Simulation summary

## In(101) on top of NbC(110)
r2SCAN+rVV10 results
W_sep: 2.37 J m-2
adhesion work (no more than twice the surface energy of the metal): 1.03 J m-2
angle of contact: 0 deg
interfacial spacing d: 2.21 Å